First-principles data

Task: estimate the r²SCAN+rVV10 shifted to the HSE06 gap result for C₁₇H₂₁NO in P1̄.
Answer: optical absorption edge at 1 μm⁻¹ (direct transitions only) 4.20 eV, calculated absorption onset relative to the band gap 0.01 eV, optical absorption edge at 10 μm⁻¹ (direct transitions only) 4.25 eV, 589 nm absorption coefficient due to k-conserving transitions 0.00 per μm and theoretical maximum power conversion efficiency of a 0.5 μm thick solar cell from direct absorption 0.0 %

Task: estimate the r²SCAN+rVV10 shifted to the HSE06 gap result for LaNaSe₂ in R3̄m.
Answer: optical absorption edge at 1 μm⁻¹ (direct transitions only) 3.41 eV, calculated absorption onset relative to the band gap 0.60 eV, optical absorption edge at 10 μm⁻¹ (direct transitions only) 3.45 eV, 589 nm absorption coefficient due to k-conserving transitions 0.00 per μm and theoretical maximum power conversion efficiency of a 0.5 μm thick solar cell from direct absorption 1.3 %

Task: estimate the r²SCAN+U shifted to the HSE06 gap result for RbNa2CeBr6 in R3.
Answer: optical absorption edge at 1 μm⁻¹ (direct transitions only) 6.18 eV, calculated absorption onset relative to the band gap 1.33 eV, optical absorption edge at 10 μm⁻¹ (direct transitions only) 7.09 eV, 589 nm absorption coefficient due to k-conserving transitions 0.00 per μm and theoretical maximum power conversion efficiency of a 0.5 μm thick solar cell from direct absorption 0.0 %

Q: What does r²SCAN shifted to the HSE06 gap give for InNa₃S₆Sc₂ in C2/m?
A: The optical absorption edge at 1 μm⁻¹ (direct transitions only) is 3.23 eV, the calculated absorption onset relative to the band gap is 0.47 eV, the optical absorption edge at 10 μm⁻¹ (direct transitions only) is 3.35 eV, the 589 nm absorption coefficient due to k-conserving transitions is 0.00 per μm and the theoretical maximum power conversion efficiency of a 0.5 μm thick solar cell from direct absorption is 2.3 %.

Q: What does r²SCAN+rVV10 shifted to the HSE06 gap give for C₂₀H₁₄CdO₁₀ in P1̄?
A: The optical absorption edge at 1 μm⁻¹ (direct transitions only) is 3.57 eV, the calculated absorption onset relative to the band gap is 0.04 eV, the optical absorption edge at 10 μm⁻¹ (direct transitions only) is 3.57 eV, the 589 nm absorption coefficient due to k-conserving transitions is 0.00 per μm and the theoretical maximum power conversion efficiency of a 0.5 μm thick solar cell from direct absorption is 1.0 %.

Q: What does r²SCAN shifted to the HSE06 gap + spin-orbit coupling give for KCa2NpO6 in R3?
A: The optical absorption edge at 1 μm⁻¹ (direct transitions only) is 2.98 eV, the calculated absorption onset relative to the band gap is 0.03 eV, the optical absorption edge at 10 μm⁻¹ (direct transitions only) is 4.66 eV, the 589 nm absorption coefficient due to k-conserving transitions is 0.00 per μm and the theoretical maximum power conversion efficiency of a 0.5 μm thick solar cell from direct absorption is 4.0 %.

Q: What does r²SCAN+rVV10 shifted to the HSE06 gap give for CuPRb₂S₄ in Fddd?
A: The optical absorption edge at 1 μm⁻¹ (direct transitions only) is 3.02 eV, the calculated absorption onset relative to the band gap is 0.20 eV, the optical absorption edge at 10 μm⁻¹ (direct transitions only) is 4.20 eV, the 589 nm absorption coefficient due to k-conserving transitions is 0.00 per μm and the theoretical maximum power conversion efficiency of a 0.5 μm thick solar cell from direct absorption is 4.3 %.

Task: estimate the r²SCAN+U shifted to the HSE06 gap result for SrCo(SO4)2 in R-3.
Answer: optical absorption edge at 1 μm⁻¹ (direct transitions only) 5.93 eV, calculated absorption onset relative to the band gap 0.88 eV, optical absorption edge at 10 μm⁻¹ (direct transitions only) 6.10 eV, 589 nm absorption coefficient due to k-conserving transitions 0.00 per μm and theoretical maximum power conversion efficiency of a 0.5 μm thick solar cell from direct absorption 0.0 %

Q: What does r²SCAN+rVV10 shifted to the HSE06 gap give for C16H12Ca3N2O16 in P-1?
A: The optical absorption edge at 1 μm⁻¹ (direct transitions only) is 4.41 eV, the calculated absorption onset relative to the band gap is 0.13 eV, the optical absorption edge at 10 μm⁻¹ (direct transitions only) is 4.96 eV, the 589 nm absorption coefficient due to k-conserving transitions is 0.00 per μm and the theoretical maximum power conversion efficiency of a 0.5 μm thick solar cell from direct absorption is 0.0 %.

Task: estimate the r²SCAN shifted to the HSE06 gap result for Na2AgPS4 in Pmn21.
Answer: optical absorption edge at 1 μm⁻¹ (direct transitions only) 3.47 eV, calculated absorption onset relative to the band gap 0.44 eV, optical absorption edge at 10 μm⁻¹ (direct transitions only) 3.96 eV, 589 nm absorption coefficient due to k-conserving transitions 0.00 per μm and theoretical maximum power conversion efficiency of a 0.5 μm thick solar cell from direct absorption 1.4 %

Task: estimate the r²SCAN+U shifted to the HSE06 gap result for Ca₃MnO₈Sr₄ in R3̄m.
Answer: optical absorption edge at 1 μm⁻¹ (direct transitions only) 4.98 eV, calculated absorption onset relative to the band gap 0.92 eV, optical absorption edge at 10 μm⁻¹ (direct transitions only) 5.35 eV, 589 nm absorption coefficient due to k-conserving transitions 0.00 per μm and theoretical maximum power conversion efficiency of a 0.5 μm thick solar cell from direct absorption 0.0 %

Task: estimate the r²SCAN shifted to the HSE06 gap result for CsF₅Sn in P4/mmm.
Answer: optical absorption edge at 1 μm⁻¹ (direct transitions only) 7.67 eV, calculated absorption onset relative to the band gap 0.59 eV, optical absorption edge at 10 μm⁻¹ (direct transitions only) 8.11 eV, 589 nm absorption coefficient due to k-conserving transitions 0.00 per μm and theoretical maximum power conversion efficiency of a 0.5 μm thick solar cell from direct absorption 0.0 %

Task: estimate the r²SCAN+U shifted to the HSE06 gap result for Cs₄Fe₂O₅ in C2/c.
Answer: optical absorption edge at 1 μm⁻¹ (direct transitions only) 4.04 eV, calculated absorption onset relative to the band gap 0.15 eV, optical absorption edge at 10 μm⁻¹ (direct transitions only) 4.24 eV, 589 nm absorption coefficient due to k-conserving transitions 0.00 per μm and theoretical maximum power conversion efficiency of a 0.5 μm thick solar cell from direct absorption 0.0 %

Q: What does r²SCAN shifted to the HSE06 gap give for O₅Rb₅Sb in C2?
A: The optical absorption edge at 1 μm⁻¹ (direct transitions only) is 3.32 eV, the calculated absorption onset relative to the band gap is 0.57 eV, the optical absorption edge at 10 μm⁻¹ (direct transitions only) is 4.39 eV, the 589 nm absorption coefficient due to k-conserving transitions is 0.00 per μm and the theoretical maximum power conversion efficiency of a 0.5 μm thick solar cell from direct absorption is 2.0 %.

Q: What does r²SCAN+rVV10 shifted to the HSE06 gap give for C2H4AgN5O5 in Cc?
A: The optical absorption edge at 1 μm⁻¹ (direct transitions only) is 4.68 eV, the calculated absorption onset relative to the band gap is 0.09 eV, the optical absorption edge at 10 μm⁻¹ (direct transitions only) is 5.07 eV, the 589 nm absorption coefficient due to k-conserving transitions is 0.00 per μm and the theoretical maximum power conversion efficiency of a 0.5 μm thick solar cell from direct absorption is 0.0 %.

Q: What does r²SCAN shifted to the HSE06 gap give for ordered K₀.₅Na₀.₅C in Pnma?
A: The optical absorption edge at 1 μm⁻¹ (direct transitions only) is 5.60 eV, the calculated absorption onset relative to the band gap is 0.13 eV, the optical absorption edge at 10 μm⁻¹ (direct transitions only) is 6.06 eV, the 589 nm absorption coefficient due to k-conserving transitions is 0.00 per μm and the theoretical maximum power conversion efficiency of a 0.5 μm thick solar cell from direct absorption is 0.0 %.